crystal; case; method; remark; net s spin on the atom (in its PAW sphere) [electrons]
InGaZnO4 with an amorphous structure; "H atom (neighbours Ga at 1.68 Å (which has 4 O), In at 2.05 Å (5 O); nearest O at 2.49 and 2.50 Å) at an O vacancy holding two H (charge +1; as two H on metals; the missing O was bonded to 2 In, 1 Ga and 1 Zn; nearest metals Ga at 2.1 Å, In at 2.2 Å, Zn at 2.3 Å, In at 2.5 Å and Zn at 3.2 Å)"; HSE06 on r²SCAN geometries; "a learned potential made the glass; the structure isn't a minimum in HSE06; this form is never the stable one in HSE06"; 0.001